Relaxed structures from a DFT study of Ag on In's site in InP (F-43m)

They can include metastable forms and reference structures, such as a clean host or a free molecule. Learned potentials proposed many of the starting structures, and made any amorphous part.

A periodic cell (AgIn107P108, charge -2), relaxed in HSE06:
216
Lattice="0 0 17.7201 0 17.7203 0 -17.7203 0 0" pbc="T T T"
In -5.907 0.005 0
Ag -14.767 2.954 -0.001
In -8.885 2.954 0
In -2.928 2.953 0
In -5.906 5.902 0
In -14.767 8.835 0
In -8.859 8.861 0.003
In -17.716 11.813 0
In -11.818 11.814 0
In -5.907 11.814 -0.001
In -14.767 14.792 0
In -2.954 14.766 0.003
In -17.687 0.033 0.052
In -11.847 5.873 0.052
P -16.213 1.51 1.443
P -13.324 4.4 1.443
P -10.358 1.479 1.474
P -4.426 1.478 1.475
P -7.388 4.429 1.475
P -1.457 4.428 1.476
P -16.242 7.364 1.476
P -10.328 7.392 1.474
P -4.428 7.382 1.478
P -13.292 10.332 1.475
P -7.38 10.341 1.478
P -1.475 10.335 1.478
P -16.243 13.295 1.475
P -10.339 13.293 1.477
P -4.434 13.287 1.478
P -7.386 16.246 1.477
P -1.486 16.235 1.474
P -13.293 16.265 1.474
In -14.82 0.036 2.918
In -8.878 0.015 2.938
In -17.687 2.901 2.92
In -11.849 3.007 2.918
In -5.907 2.954 2.949
In -14.715 5.873 2.92
In -2.937 5.893 2.94
In -17.707 8.843 2.94
In -14.767 11.814 2.949
In -11.829 14.785 2.938
In -2.946 -0.001 2.954
In -8.869 5.908 2.954
In -11.813 8.853 2.954
In -5.905 8.857 2.952
In -8.864 11.816 2.951
In -2.95 11.812 2.952
In -5.909 14.771 2.951
In -0.001 14.775 2.954
P -13.293 1.479 4.409
P -7.386 1.476 4.428
P -1.486 1.48 4.438
P -16.242 4.429 4.41
P -10.33 4.427 4.437
P -4.429 4.431 4.428
P -13.293 7.392 4.439
P -7.382 7.385 4.431
P -1.474 7.381 4.428
P -16.245 10.335 4.428
P -10.336 10.339 4.431
P -4.429 10.336 4.431
P -13.29 13.293 4.428
P -7.385 13.292 4.43
P -1.478 13.288 4.431
P -16.241 16.236 4.437
P -10.34 16.247 4.426
P -4.432 16.243 4.431
In -11.829 0.015 5.889
In -5.909 0.002 5.903
In -0.001 -0.001 5.898
In -14.767 2.954 5.882
In -8.86 2.958 5.907
In -2.954 2.95 5.908
In -17.707 5.893 5.89
In -11.813 5.908 5.898
In -5.905 5.905 5.904
In -14.764 8.861 5.908
In -8.861 8.86 5.905
In -2.948 8.855 5.902
In -11.816 11.816 5.903
In -5.907 11.814 5.905
In 0.001 11.812 5.904
In -14.771 14.767 5.907
In -8.866 14.773 5.901
In -2.953 14.768 5.905
P -16.243 1.478 7.378
P -10.339 1.476 7.381
P -4.434 1.475 7.387
P -13.292 4.429 7.378
P -7.38 4.432 7.386
P -1.475 4.431 7.382
P -16.245 7.382 7.382
P -10.336 7.385 7.385
P -4.429 7.384 7.383
P -13.289 10.341 7.387
P -7.383 10.337 7.384
P -1.477 10.336 7.383
P -16.245 13.287 7.386
P -10.337 13.292 7.382
P -4.431 13.29 7.384
P -13.29 16.246 7.381
P -7.385 16.244 7.382
P -1.478 16.243 7.385
In -14.767 0.005 8.86
In -8.864 0.002 8.858
In -2.95 0.002 8.862
In -17.716 2.953 8.86
In -11.818 2.954 8.86
In -5.907 2.954 8.86
In -14.767 5.902 8.86
In -8.863 5.906 8.862
In -2.95 5.905 8.859
In -11.815 8.857 8.862
In -5.907 8.858 8.86
In 0.002 8.857 8.859
In -14.768 11.814 8.86
In -8.862 11.814 8.86
In -2.952 11.813 8.86
In -11.816 14.771 8.858
In -5.907 14.769 8.86
In 0.001 14.77 8.862
P -13.292 1.478 10.341
P -7.38 1.475 10.333
P -1.475 1.475 10.339
P -16.242 4.428 10.342
P -10.339 4.431 10.338
P -4.433 4.431 10.334
P -13.289 7.382 10.339
P -7.384 7.384 10.338
P -1.477 7.384 10.336
P -16.245 10.34 10.334
P -10.336 10.336 10.337
P -4.43 10.337 10.337
P -13.289 13.287 10.333
P -7.383 13.29 10.336
P -1.477 13.291 10.338
P -16.245 16.245 10.338
P -10.336 16.243 10.334
P -4.429 16.243 10.338
In -17.706 0.014 11.83
In -11.813 -0.001 11.821
In -5.905 0.002 11.816
In -14.767 2.953 11.838
In -8.859 2.95 11.812
In -2.953 2.957 11.814
In -11.827 5.893 11.83
In -5.908 5.905 11.817
In 0 5.907 11.823
In -14.77 8.86 11.813
In -8.865 8.855 11.818
In -2.952 8.859 11.815
In -11.815 11.812 11.816
In -5.907 11.813 11.815
In 0.002 11.815 11.817
In -14.764 14.766 11.812
In -8.861 14.768 11.814
In -2.948 14.772 11.818
P -16.242 1.477 13.31
P -10.328 1.48 13.281
P -4.428 1.475 13.292
P -13.291 4.428 13.31
P -7.385 4.431 13.292
P -1.483 4.426 13.283
P -16.239 7.39 13.283
P -10.339 7.381 13.293
P -4.431 7.384 13.29
P -13.289 10.335 13.292
P -7.384 10.336 13.29
P -1.477 10.338 13.29
P -16.245 13.292 13.292
P -10.336 13.289 13.289
P -4.429 13.291 13.29
P -13.293 16.235 13.281
P -7.382 16.243 13.289
P -1.474 16.246 13.293
In -14.715 0.033 14.8
In -8.869 -0.001 14.765
In -2.937 0.014 14.781
In -11.847 2.901 14.8
In -17.685 3.004 14.802
In -5.906 2.953 14.771
In -14.817 5.872 14.802
In -8.877 5.893 14.781
In -2.944 5.907 14.767
In -11.827 8.843 14.781
In -5.908 8.857 14.768
In 0 8.851 14.767
In -14.767 11.813 14.771
In -8.863 11.812 14.768
In -2.95 11.815 14.768
In -17.707 14.784 14.781
In -11.813 14.775 14.765
In -5.905 14.77 14.768
P -7.388 1.478 16.244
P -1.457 1.478 16.245
P -10.357 4.429 16.245
P -4.425 4.428 16.245
P -13.291 7.364 16.245
P -7.385 7.382 16.242
P -1.483 7.39 16.248
P -16.242 10.332 16.245
P -10.339 10.335 16.242
P -4.433 10.339 16.242
P -13.292 13.295 16.244
P -7.38 13.287 16.242
P -1.475 13.292 16.242
P -10.33 16.236 16.246
P -4.429 16.245 16.242
P -16.242 16.263 16.245
P -13.324 1.51 16.274
P -16.21 4.397 16.277
In -11.849 0.036 17.667
In -17.685 5.871 17.67
In -2.953 8.86 17.717
In -8.86 14.767 17.716

A periodic cell (AgIn107P108, charge -1, net moment 1 μB), relaxed in HSE06:
216
Lattice="0 0 17.7201 0 17.7203 0 -17.7203 0 0" pbc="T T T"
In -14.769 2.947 0.001
In -3.014 2.908 0.049
In -5.911 5.891 0.004
In -0.01 5.897 0.006
In -14.766 8.862 0
In -8.859 8.857 -0.001
In -2.956 8.857 0.002
In -17.717 11.81 0
In -5.905 11.82 0
In -14.769 14.771 -0.001
In -0.023 17.715 0.006
P -7.326 16.257 1.449
P -4.492 1.433 1.496
P -16.251 1.474 1.476
P -10.322 1.489 1.463
P -13.291 4.428 1.476
P -7.386 4.419 1.479
P -1.489 4.42 1.477
P -16.243 7.381 1.476
P -10.338 7.383 1.478
P -4.431 7.379 1.478
P -13.285 10.345 1.474
P -7.382 10.335 1.475
P -1.473 10.332 1.478
P -16.245 13.293 1.478
P -10.315 13.31 1.463
P -4.418 13.283 1.475
P -13.287 16.248 1.472
P -1.499 16.242 1.48
In -14.769 0.001 2.949
In -8.81 0.021 2.913
In -2.974 0.041 2.941
In -11.803 2.949 2.944
In -5.867 2.956 2.948
In -8.853 5.898 2.945
In -14.763 11.822 2.95
In -8.852 11.823 2.946
In -11.798 14.777 2.943
In -5.888 14.781 2.937
In -0.014 14.777 2.944
In -0.007 2.953 2.956
In -14.765 5.904 2.953
In -2.951 5.905 2.958
In -17.716 8.86 2.954
In -11.81 8.864 2.95
In -5.906 8.857 2.953
In -2.952 11.812 2.952
P -13.288 1.478 4.425
P -7.372 1.492 4.431
P -1.467 1.476 4.444
P -16.242 4.43 4.431
P -10.336 4.431 4.429
P -13.289 7.387 4.428
P -7.386 7.383 4.43
P -1.472 7.386 4.433
P -16.238 10.341 4.428
P -10.333 10.345 4.425
P -4.427 10.334 4.432
P -13.28 13.299 4.422
P -7.374 13.297 4.423
P -1.475 13.289 4.431
P -16.245 16.243 4.428
P -4.418 16.247 4.432
P -10.31 16.258 4.405
P -4.427 4.45 4.451
In -17.717 0.001 5.911
In -11.8 0.003 5.892
In -5.904 0 5.898
In -14.766 2.952 5.905
In -8.857 2.952 5.904
In -2.95 2.956 5.906
In -11.812 5.907 5.904
In -5.907 5.915 5.916
In 0.001 5.905 5.909
In -14.765 8.861 5.906
In -8.859 8.864 5.902
In -2.952 8.859 5.91
In -17.718 11.816 5.905
In -11.81 11.819 5.902
In -5.903 11.817 5.903
In -14.763 14.771 5.899
In -8.852 14.775 5.896
In -2.953 14.77 5.906
P -16.241 1.478 7.388
P -10.337 1.478 7.384
P -4.429 1.477 7.384
P -13.292 4.432 7.382
P -7.385 4.431 7.387
P -1.474 4.43 7.39
P -16.242 7.385 7.384
P -10.337 7.387 7.38
P -4.427 7.386 7.392
P -13.288 10.34 7.38
P -7.383 10.341 7.38
P -1.473 10.338 7.384
P -16.238 13.293 7.38
P -10.333 13.297 7.375
P -4.428 13.29 7.386
P -13.283 16.247 7.375
P -7.381 16.246 7.384
P -1.474 16.243 7.387
In -14.766 0 8.859
In -8.858 0.001 8.863
In -2.957 -0.001 8.863
In -5.908 2.95 8.863
In -0.004 2.95 8.867
In -11.817 2.953 8.86
In -14.769 5.905 8.862
In -8.863 5.908 8.859
In -2.956 5.901 8.867
In -11.814 8.861 8.859
In -5.909 8.862 8.859
In -0.001 8.858 8.863
In -14.766 11.815 8.859
In -8.859 11.819 8.856
In -2.952 11.813 8.862
In -17.718 14.767 8.861
In -11.81 14.771 8.856
In -5.906 14.768 8.862
P -13.298 1.478 10.336
P -7.384 1.476 10.342
P -1.483 1.475 10.345
P -16.247 4.429 10.341
P -10.342 4.432 10.334
P -4.431 4.424 10.344
P -13.292 7.385 10.336
P -7.385 7.385 10.334
P -1.476 7.38 10.341
P -16.242 10.337 10.336
P -10.338 10.34 10.332
P -4.427 10.33 10.334
P -13.289 13.293 10.333
P -7.386 13.291 10.337
P -1.473 13.289 10.336
P -16.246 16.245 10.341
P -10.338 16.243 10.337
P -4.432 16.244 10.341
In -11.818 0.002 11.811
In -14.776 2.949 11.821
In -2.97 2.937 11.835
In -8.865 2.956 11.817
In -11.818 5.905 11.815
In -5.912 5.905 11.815
In -0.008 5.899 11.822
In -14.77 8.858 11.815
In -8.863 8.86 11.811
In -2.956 8.854 11.819
In -11.813 11.817 11.813
In -5.908 11.805 11.806
In 0 11.812 11.816
In -14.766 14.768 11.816
In -8.854 14.776 11.822
In -2.953 14.764 11.818
In -5.912 17.716 11.83
In -0.013 17.715 11.827
P -16.255 1.474 13.3
P -10.349 1.477 13.278
P -4.446 1.47 13.315
P -13.298 4.429 13.291
P -7.387 4.434 13.287
P -1.485 4.422 13.298
P -16.247 7.38 13.291
P -10.343 7.386 13.287
P -4.431 7.376 13.295
P -13.293 10.339 13.288
P -7.385 10.332 13.287
P -1.475 10.331 13.29
P -16.244 13.291 13.29
P -10.337 13.29 13.289
P -4.428 13.271 13.273
P -13.291 16.244 13.292
P -7.387 16.241 13.302
P -1.496 16.246 13.307
In -14.769 -0.001 14.773
In -8.834 0.052 14.78
In -5.963 2.922 14.801
In -0.029 2.934 14.786
In -11.81 2.955 14.765
In -14.776 5.899 14.771
In -8.866 5.904 14.763
In -2.97 5.887 14.783
In -11.819 8.859 14.766
In -5.909 8.856 14.769
In -0.004 8.854 14.77
In -14.767 11.816 14.768
In -8.859 11.812 14.765
In -2.951 11.814 14.765
In -11.804 14.775 14.771
In -5.874 14.768 14.766
In -0.009 14.766 14.768
In -3.02 17.678 14.822
P -13.287 1.476 16.244
P -16.254 4.42 16.246
P -10.349 4.443 16.242
P -13.299 7.384 16.242
P -7.385 7.379 16.244
P -1.481 7.376 16.245
P -16.242 10.333 16.242
P -10.339 10.334 16.242
P -4.429 10.335 16.243
P -13.289 13.295 16.242
P -7.376 13.283 16.228
P -1.468 13.277 16.245
P -16.251 16.245 16.246
P -10.324 16.255 16.231
P -7.371 1.438 16.283
P -1.514 1.464 16.26
P -4.444 4.407 16.251
P -4.498 16.216 16.294
In -11.796 0.001 17.718
Ag -5.882 0.015 17.706
In -8.833 2.943 17.669
In -11.818 5.91 17.718
In -11.803 11.825 17.716
In -8.818 14.797 17.699
In -2.972 14.776 17.686

A periodic cell (AgIn107P108, net moment 2 μB), relaxed in HSE06:
216
Lattice="0 0 17.7201 0 17.7203 0 -17.7203 0 0" pbc="T T T"
In -5.898 0.001 -0.001
In -8.857 2.951 -0.001
In -0.001 5.898 -0.001
In -14.768 8.858 0.002
In -8.862 8.862 -0.001
In -2.951 8.858 -0.001
In -17.714 11.816 0.006
In -11.811 11.811 0.006
In -14.763 14.764 0.011
In -8.858 14.768 0.002
In -11.815 17.715 0.006
P -16.253 1.405 1.466
P -10.335 1.475 1.477
P -4.416 1.483 1.462
P -13.307 4.411 1.473
P -7.381 4.429 1.475
P -1.483 4.416 1.462
P -16.246 7.38 1.475
P -10.34 7.376 1.475
P -4.428 7.381 1.475
P -13.287 10.331 1.479
P -7.376 10.34 1.475
P -1.475 10.336 1.477
P -16.233 13.279 1.487
P -10.33 13.287 1.479
P -4.411 13.308 1.473
P -13.278 16.233 1.487
P -7.38 16.246 1.475
P -1.406 16.254 1.466
In -2.922 0.007 2.919
In -5.897 2.949 2.945
In -0.007 2.922 2.919
In -14.771 5.9 2.949
In -2.949 5.897 2.944
In -5.9 14.771 2.949
In -8.858 -0.001 2.953
In -11.817 2.947 2.951
In -8.859 5.902 2.951
In -11.812 8.854 2.954
In -5.902 8.859 2.951
In 0.002 8.858 2.953
In -14.76 11.805 2.96
In -8.854 11.812 2.954
In -2.947 11.817 2.951
In -17.709 14.765 2.956
In -11.805 14.76 2.96
In -14.763 17.709 2.956
P -13.286 1.472 4.434
P -7.379 1.477 4.426
P -1.473 1.472 4.43
P -16.248 4.41 4.412
P -10.339 4.427 4.427
P -4.428 4.428 4.427
P -13.292 7.376 4.428
P -7.383 7.383 4.427
P -1.477 7.379 4.426
P -16.241 10.331 4.434
P -10.334 10.334 4.43
P -4.427 10.339 4.427
P -13.285 13.285 4.436
P -7.376 13.292 4.429
P -1.472 13.286 4.434
P -16.233 16.233 4.441
P -10.33 16.242 4.434
P -4.411 16.248 4.413
In -5.896 0.003 5.897
In -14.769 2.947 5.903
In -8.86 2.951 5.903
In -2.952 2.952 5.903
In -11.814 5.903 5.906
In -5.906 5.906 5.902
In -0.003 5.896 5.897
In -14.766 8.854 5.908
In -8.858 8.859 5.906
In -2.951 8.86 5.903
In -17.714 11.811 5.909
In -11.81 11.81 5.911
In -5.903 11.814 5.906
In -14.76 14.76 5.915
In -8.854 14.766 5.909
In -2.947 14.77 5.903
In -17.715 17.715 5.905
In -11.811 17.715 5.909
P -16.244 1.475 7.385
P -10.338 1.477 7.383
P -4.427 1.476 7.382
P -13.294 4.427 7.381
P -7.386 4.431 7.379
P -1.476 4.428 7.382
P -16.245 7.376 7.38
P -10.338 7.383 7.382
P -4.431 7.386 7.379
P -13.291 10.334 7.386
P -7.383 10.339 7.382
P -1.476 10.338 7.383
P -16.241 13.287 7.39
P -10.334 13.291 7.386
P -4.427 13.294 7.381
P -13.287 16.242 7.39
P -7.376 16.245 7.38
P -1.475 16.244 7.385
In -14.768 -0.001 8.863
In -8.862 0.001 8.858
In -2.95 0.001 8.863
In -11.818 2.951 8.861
In -5.909 2.955 8.856
In -0.001 2.951 8.863
In -14.77 5.902 8.861
In -8.862 5.906 8.859
In -2.954 5.909 8.856
In -11.814 8.858 8.862
In -5.906 8.862 8.859
In -0.001 8.862 8.858
In -14.766 11.812 8.866
In -8.858 11.814 8.862
In -2.951 11.818 8.861
In -11.812 14.766 8.866
In -5.902 14.77 8.862
In 0.002 14.768 8.863
P -13.295 1.477 10.342
P -7.389 1.479 10.331
P -1.478 1.478 10.341
P -16.245 4.428 10.34
P -10.342 4.431 10.335
P -4.435 4.435 10.328
P -13.294 7.383 10.337
P -7.387 7.387 10.334
P -1.478 7.389 10.331
P -16.245 10.34 10.344
P -10.338 10.338 10.338
P -4.431 10.342 10.335
P -13.292 13.292 10.344
P -7.383 13.294 10.337
P -1.477 13.295 10.342
P -16.246 16.246 10.34
P -10.34 16.245 10.344
P -4.428 16.245 10.339
In -11.823 0.003 11.824
In -5.912 0.004 11.808
In -0.001 0.001 11.823
In -14.776 2.949 11.824
In -8.865 2.955 11.811
In -2.961 2.961 11.81
In -11.818 5.906 11.814
In -5.91 5.91 11.81
In -0.004 5.912 11.808
In -14.77 8.859 11.818
In -8.862 8.862 11.814
In -2.954 8.865 11.811
In -11.814 11.814 11.817
In -5.906 11.818 11.814
In -0.003 11.824 11.825
In -14.771 14.772 11.82
In -8.859 14.77 11.818
In -2.948 14.776 11.824
P -16.258 1.483 13.305
P -10.338 1.476 13.292
P -4.445 1.486 13.275
P -13.294 4.428 13.292
P -7.392 4.435 13.285
P -1.485 4.445 13.275
P -16.245 7.381 13.292
P -10.342 7.386 13.289
P -4.435 7.392 13.285
P -13.293 10.339 13.293
P -7.386 10.342 13.289
P -1.476 10.338 13.293
P -16.248 13.308 13.31
P -10.339 13.294 13.293
P -4.428 13.294 13.292
P -13.307 16.248 13.31
P -7.381 16.245 13.292
P -1.483 16.258 13.305
In -14.8 0.007 14.799
In -8.857 0.001 14.769
In -2.945 0.054 14.775
In -0.054 2.945 14.776
In -11.816 2.953 14.768
In -5.91 2.961 14.759
In -14.776 5.897 14.771
In -8.865 5.91 14.766
In -2.961 5.91 14.76
In -11.818 8.86 14.769
In -5.909 8.865 14.766
In -0.001 8.858 14.77
In -14.769 11.817 14.773
In -8.86 11.818 14.769
In -2.952 11.817 14.768
In -11.817 14.77 14.773
In -5.897 14.776 14.771
In -0.006 14.801 14.799
P -13.29 1.473 16.247
P -7.38 1.478 16.242
P -16.258 4.416 16.238
P -10.338 4.428 16.244
P -4.446 4.446 16.235
P -13.295 7.379 16.243
P -7.389 7.389 16.242
P -1.478 7.38 16.242
P -16.244 10.336 16.245
P -10.338 10.338 16.244
P -4.427 10.338 16.244
P -13.285 13.286 16.248
P -7.379 13.295 16.243
P -1.473 13.29 16.248
P -10.335 16.244 16.245
P -4.416 16.258 16.237
P -1.46 1.459 16.262
P -16.253 16.254 16.316
Ag -0.03 0.031 17.689
In -14.8 2.922 17.713
In -2.946 2.946 17.666
In -11.823 5.896 17.717
In -5.912 5.913 17.717
In -5.896 11.823 17.717
In -2.922 14.801 17.713

A periodic cell (AgIn107P108, charge -1, net moment 1 μB), relaxed in HSE06:
216
Lattice="0 0 17.7201 0 17.7203 0 -17.7203 0 0" pbc="T T T"
In -5.891 0.004 0.004
In -8.858 2.952 -0.002
In -0.002 5.888 -0.002
In -14.772 8.862 -0.001
In -8.862 8.859 0
In -2.947 8.862 0.001
In -17.715 11.837 0.005
In -11.811 11.81 -0.001
In -5.894 11.826 0.005
In -8.858 14.769 0.001
In -2.902 14.833 0.043
In -11.822 17.718 0
P -16.266 1.415 1.46
P -10.336 1.474 1.474
P -4.42 1.479 1.479
P -13.314 4.403 1.462
P -7.384 4.431 1.477
P -1.489 4.414 1.464
P -16.249 7.379 1.472
P -10.346 7.377 1.473
P -4.428 7.383 1.476
P -13.294 10.338 1.477
P -7.38 10.337 1.475
P -1.474 10.344 1.475
P -16.242 13.313 1.478
P -10.333 13.286 1.477
P -4.415 13.308 1.475
P -13.286 16.231 1.475
P -7.38 16.244 1.477
P -1.43 16.311 1.503
In -11.824 2.945 2.946
In -5.899 2.946 2.944
In -0.021 2.906 2.919
In -14.778 5.891 2.942
In -8.864 5.903 2.949
In -2.949 5.895 2.944
In -11.822 8.856 2.949
In -0.001 8.862 2.949
In -14.777 11.827 2.943
In -0.036 14.788 2.943
In -14.78 17.701 2.942
In -8.858 -0.001 2.952
In -5.905 8.859 2.952
In -8.86 11.81 2.953
In -2.952 11.822 2.954
In -11.813 14.765 2.951
In -5.904 14.766 2.956
In -2.956 17.686 2.952
P -13.296 1.467 4.425
P -7.384 1.479 4.43
P -1.493 1.468 4.435
P -16.258 4.405 4.409
P -10.345 4.426 4.424
P -4.432 4.43 4.429
P -13.299 7.372 4.421
P -7.387 7.382 4.427
P -1.478 7.381 4.425
P -16.243 10.338 4.426
P -10.341 10.331 4.427
P -4.43 10.336 4.429
P -13.29 13.288 4.431
P -7.385 13.285 4.431
P -1.476 13.282 4.442
P -16.245 16.231 4.437
P -10.334 16.24 4.431
P -4.449 16.241 4.45
In -5.915 0.001 5.915
In -14.775 2.945 5.897
In -8.865 2.952 5.901
In -2.955 2.951 5.907
In -11.819 5.903 5.901
In -5.908 5.906 5.903
In -0.004 5.895 5.894
In -14.771 8.856 5.898
In -8.862 8.858 5.905
In -2.952 8.859 5.904
In -11.816 11.811 5.904
In -5.905 11.813 5.908
In -0.001 11.81 5.909
In -14.769 14.765 5.908
In -8.859 14.765 5.908
In -2.956 14.764 5.906
In -11.817 17.716 5.904
In -0.001 17.718 5.9
P -16.246 1.475 7.385
P -10.341 1.476 7.38
P -4.433 1.478 7.388
P -13.297 4.426 7.375
P -7.388 4.431 7.38
P -1.479 4.431 7.385
P -16.247 7.377 7.375
P -10.341 7.381 7.38
P -4.432 7.385 7.381
P -13.293 10.33 7.379
P -7.385 10.335 7.383
P -1.478 10.334 7.387
P -16.243 13.286 7.388
P -10.337 13.286 7.383
P -4.431 13.287 7.389
P -13.289 16.24 7.386
P -7.387 16.24 7.391
P -1.478 16.242 7.384
In -14.768 -0.002 8.862
In -8.862 0.001 8.858
In -2.951 0.001 8.863
In -11.819 2.952 8.856
In -5.909 2.956 8.86
In -0.002 2.952 8.863
In -14.771 5.903 8.856
In -8.862 5.907 8.858
In -2.954 5.911 8.861
In -11.816 8.858 8.859
In -5.905 8.862 8.862
In 0 8.859 8.858
In -14.767 11.809 8.861
In -8.858 11.814 8.862
In -2.95 11.816 8.866
In -11.812 14.765 8.861
In -5.902 14.768 8.866
In 0.001 14.769 8.863
P -13.291 1.479 10.336
P -7.387 1.478 10.334
P -1.477 1.478 10.341
P -16.243 4.431 10.337
P -10.341 4.43 10.333
P -4.434 4.436 10.333
P -13.293 7.382 10.334
P -7.385 7.385 10.335
P -1.478 7.391 10.336
P -16.245 10.336 10.34
P -10.337 10.335 10.335
P -4.429 10.339 10.34
P -13.289 13.285 10.335
P -7.38 13.289 10.34
P -1.476 13.294 10.344
P -16.244 16.244 10.34
P -10.329 16.24 10.333
P -4.426 16.244 10.343
In -17.717 0.004 11.828
In -11.805 0 11.805
In -5.906 0.005 11.814
In -14.776 2.946 11.821
In -8.861 2.956 11.812
In -2.958 2.959 11.815
In -11.818 5.905 11.813
In -5.906 5.911 11.815
In -0.003 5.911 11.811
In -14.769 8.858 11.816
In -8.859 8.862 11.815
In -2.95 8.869 11.821
In -17.715 11.824 11.825
In -11.812 11.812 11.815
In -5.899 11.82 11.821
In -14.764 14.765 11.816
In -8.854 14.768 11.818
In -2.938 14.783 11.833
P -16.242 1.479 13.3
P -10.333 1.478 13.288
P -4.436 1.48 13.284
P -13.291 4.429 13.289
P -7.387 4.435 13.287
P -1.478 4.441 13.277
P -16.245 7.383 13.292
P -10.339 7.385 13.288
P -4.43 7.39 13.291
P -13.291 10.336 13.29
P -7.38 10.339 13.291
P -1.475 10.347 13.3
P -16.245 13.305 13.302
P -10.331 13.287 13.29
P -4.423 13.298 13.297
P -13.27 16.24 13.27
P -7.377 16.244 13.295
P -1.471 16.258 13.312
In -8.857 0.001 14.769
In -2.923 0.056 14.796
In -0.053 2.923 14.779
In -11.815 2.95 14.767
In -5.905 2.958 14.763
In -14.777 5.895 14.772
In -8.86 5.911 14.767
In -2.956 5.902 14.764
In -11.816 8.859 14.768
In -5.9 8.869 14.771
In 0 8.862 14.773
In -14.766 11.821 14.768
In -8.854 11.816 14.77
In -2.934 11.842 14.786
In -17.675 14.831 14.815
In -11.814 14.764 14.764
In -5.887 14.783 14.782
In -14.77 17.683 14.763
P -13.288 1.466 16.228
P -7.379 1.477 16.244
P -16.258 4.413 16.231
P -10.336 4.43 16.242
P -4.443 4.441 16.242
P -13.296 7.38 16.242
P -7.384 7.391 16.242
P -1.476 7.379 16.244
P -16.245 10.344 16.246
P -10.333 10.334 16.242
P -4.42 10.347 16.246
P -13.278 13.281 16.244
P -7.376 13.295 16.245
P -10.337 16.242 16.243
P -4.407 16.259 16.249
P -1.439 1.459 16.281
P -1.462 13.328 16.257
P -16.221 16.309 16.288
In -14.805 2.903 17.7
In -2.941 2.923 17.667
In -11.828 5.893 17.716
In -5.909 5.91 17.717
In -14.779 14.788 17.681
Ag -0.014 17.694 17.706
